r2SCAN gives GdAg4Ge2 in Cmmm, #65 a highest magnetic moment on any atom of 7.12 μB, a net magnetization of 0.00 T, an absolute DOS spin polarization at E_F of 0.0 % and an energy of the lowest non-ferromagnetic order relative to the ferromagnetic state of -6 meV per magnetic atom.
r2SCAN predicts that MnCo4Cd in F-43m, #216 has a volume of 13.0 Å3/atom.
HSE06 gives TlCrS2 in R3m a bandgap calculated with the HSE06 hybrid functional of 0.40 eV.
r2SCAN predicts that CuAuS in Fddd, #70 has a magnetization M of 0.00 μB/atom.
r2SCAN gives a (10-12)-oriented surface of IrB in P63/mmc, #194 an electron work function of 5.20 eV.
r2SCAN gives Cs3YF6 in R-3 a magnetization M of 0.00 μB/atom.
r2SCAN gives CaCO3 in R3m, #160 a formation energy per atom of -2.38 eV/atom. When CaCO3 (R-3c) is measured, the formation enthalpy is -1207.6 kJ/mol (298 K).
r2SCAN+rVV10 gives K4Zr3Sn2S10 in C2 a decomposition energy for release of solid S of 1.06 eV per S atom and a first-step mass loss due to S release of 7.6 %.
r2SCAN predicts that Cu2HfZrSe4 in P3m1, #156 has a volume of 20.7 Å3/atom.
HSE06 predicts that MgCdBe2Te4 in I-42m, #121 has a calculated direct gap E_g^dir of 2.92 eV.
r2SCAN+rVV10 predicts that Ta4Ni5Ge5 in I-4 has a calculated direct gap E_g^dir of 1.00 eV.
r2SCAN+rVV10 gives FeTaO4 in I41md, #109 a density of 7.57 g cm⁻³, a formation energy ΔE_cp relative to the most competing phases of 17 meV per atom and a cohesive energy of 6.64 eV/atom.